DFT results

crystal, space group, case, functional, remark, result
InGaZnO₄ in the amorphous state, -, "In atom (bonded to 5 O; to 6 O without the defect; 3.30 Å from the defect) at interstitial H (charge -1; as a hydroxyl; nearest metals Ga at 2.5 Å, In at 2.7 Å, In at 2.9 Å, In at 2.9 Å and Zn at 3.0 Å)", LAK on r²SCAN geometries, "such values missed their lab check, which had only other elements; a learned potential made the glass; it may ionize in a larger cell; metals trap two of the electrons, and in HSE06 such forms are almost never as stable as charge +1; includes a lasting rearrangement of the glass", C_Q(¹¹⁵In) -80 MHz
the reaction cyclo[CH2CH2CHCHCH]* → CpH* + H* on Al-terminated θ-CuAl2(001), -, -, rev-vdW-DF2, this method missed its lab check, "intrinsic activation energy of the surface step, from the adsorbed reactant 1.09 eV"
clean (110) surface of tungsten, -, "isopropoxodimethylaluminium adsorbed on a full inhibitor layer of acetic acid (bound by AcOH → C2H3O2* + ½ H2; 7.4 per nm²), less one molecule per cell,, 1.48 nm² cell, gas at 10 Pa", transition-state theory on r²SCAN+rVV10, "not checked against measurements; a better pose may have been missed; the adsorbed precursor has a lower state, perhaps behind a barrier; with estimated vibrations", "log10 of the equilibrium site occupancy (fraction of sites) by the intact molecule at 250 °C, neglecting reactions -10.0"
pristine molybdenum (110) substrate, -, "C atom (in C5H4; bonded to H and 2 C, and to Mo of the surface; one of 2 alike) of the adsorbed product of the step C5H5* → C5H4* + H* (earlier: Cp is adsorbed alone), coverage 0.89 per nm²", r²SCAN+rVV10, the product may have lower forms, bond distance R(C–H) 1.08 Å; smallest bonded C–C distance 1.42 Å; C-C bond length (max) 1.44 Å; distance from adsorbate C to the bonded surface Mo atom 2.31 Å; height relative to the topmost heavy atom of the surface before adsorption 2.5 Å
O₂/(2×2)-O/Ru(0001) with a quarter monolayer of hcp-site O, -, "coverage 0.99 per nm², reacted: split into 2 × O (on Ru), 1 O-O bond opened", r²SCAN+rVV10, not checked against measurements; other products may be lower, reactive adsorption energy E_ads vs. gas-phase adsorbate (more negative = stronger binding) -4.91 eV
LaSi2, I41/amd, Si on La's site, RPBE + dilute-defect thermodynamics with r²SCAN vibrations, not checked against measurements, "log10 c_eq (per lattice site) at 400 °C, stoichiometric composition -7.8; log10 of the equilibrium defect concentration per lattice site at 400 °C with 0.2 at.% excess La -17.8; log10 of the equilibrium defect concentration per lattice site at 400 °C with 0.2 at.% excess Si -3.1"
180° domain wall on the (213̄0) plane in wurtzite Zn₀.₉₁₇Mg₀.₀₈₃O, -, "an IDB* with a kink every 2½ cells, whose step moves those kinks, one random arrangement of 216 sites", HSE06 on r²SCAN+rVV10 geometries, not checked against measurements, E_DW 159 mJ/m²
Hf₂Si, I4/mcm, "averaged over orientations, single crystal with fully diffuse surfaces", PBEsol + a Boltzmann size-effect model, not checked against measurements; its bulk resistivity comes from a calculation that missed its lab check, "ρ_film (5 nm, 295 K) 50.1 μΩ·cm; ρ_film (10 nm, 295 K) 38.4 μΩ·cm; ρ_film (20 nm, 295 K) 32.2 μΩ·cm; ρ_film (50 nm, 295 K) 28.5 μΩ·cm"
SiClF₂* dissociation to SiClF* + F* on Si-terminated IrSi(011) (cell axes ordered b < a < c), -, -, rev-vdW-DF2, not checked against measurements, reaction energy at infinite separation of the adsorbed species -0.44 eV
reaction of the F⁻ anion with Si(OH)₃–NHBH₂ (model compound for SiBN) that cleaves the Si–N linkage in water, -, "3 further explicit waters, etchant at 1 mol/L, associative path", LC-ωPBE-D3(BJ)/SMD//B3LYP-D4, this method missed its lab check, "G_rel of the reactant complex (RC) at 25 °C, with the infinitely separated reactants set to zero 14.6 kJ mol⁻¹; G_rel of the 1st TS (forming Si–F bond, 25 °C, zero at separated reactants) 48.6 kJ mol⁻¹; Gibbs energy of the addition intermediate at 25 °C measured from the isolated reactants 39.0 kJ mol⁻¹; ΔG(TS2, Si–N cleavage + H transfer) vs. separated reactants at 25 °C 111.2 kJ mol⁻¹; product-complex free energy at 25 °C, referenced to the free reactants -8.5 kJ mol⁻¹"
surface reaction MoF* + H* → Mo* + HF* on the Si-terminated tetragonal MoSi₂(112) surface, -, -, rev-vdW-DF2, "this method missed its lab check; the saddle is only one stage's, and another may be higher; DFT didn't follow the whole path; the top lies below the separated reactants or products", "E_TS − E_IS, with the reactants adsorbed separately as the initial state 2.03 eV"
"P-doped 2H-WS₂ (P63/mmc, 6.25% of S sites substituted, 2.3×10²¹ cm⁻³)", -, "bulk layered crystal, periodic array of neutral dopants, at the undoped r2SCAN+rVV10 lattice, no spin-orbit coupling", r²SCAN on r²SCAN+rVV10 geometries, the same calculation in HSE06 missed its lab check, "optical effective mass m*_opt (undoped host, rigid bands, same hole concentration) 0.852 m_e; unscreened plasma energy of the undoped host in the rigid-band approximation at the same hole concentration 1.93 eV"
Fe-doped orthorhombic Pbcn HfO₂ with 18.8% of cation sites doped and charge-compensating O vacancies on 4.69% of O sites, -, "stress-free, one quasi-random Hf26Fe6O61 cell", r²SCAN, not checked against measurements, energy above the polar orthorhombic phase (Pca2_1) 5.6 meV per formula unit
the gas-phase dissociative electron attachment e⁻ + SbH2(SMe) → SbH(SMe)⁻ + H, -, -, B2GP-PLYP-D3(BJ)//ωB97X-D3(BJ), not checked against measurements, thermodynamic threshold energy at 0 K 1.13 eV
gaseous TiCl(OMe)3⁻, -, "doublet, anion of: chlorotrimethoxotitanium", ωB97X-D3(BJ), -, Hirshfeld charge q(Ti) 0.45 e; Hirshfeld charge q(Cl) -0.39 e; least positive Hirshfeld partial charge on a methoxide ligand -0.38 e; highest net Hirshfeld charge of any OCH3 ligand -0.33 e; spin population (Hirshfeld) of the titanium atom 0.90; spin population (Hirshfeld) of the chlorine atom 0.04
oxygen-deficient Al-doped rutile TiO₂ (2 Ti-site Al and 1 O vacancy in 16 f.u.), -, "lowest arrangement found, (100) film at -1% biaxial strain, space group Cm, the ideal rutile cell's axes", r²SCAN+rVV10, not checked against measurements; the rutile cell can't hold a distortion that may lower it; undoped rutile TiO2 comes out much too soft; includes local shifts around the defects, mean Ti polar displacement ⟨u_a⟩ 0.035 Å; site-averaged Ti polar displacement δ_b 0.033 Å; average c-axis polar displacement of titanium atoms 0.000 Å; P_ionic from formal oxidation states 7.7 μC cm⁻²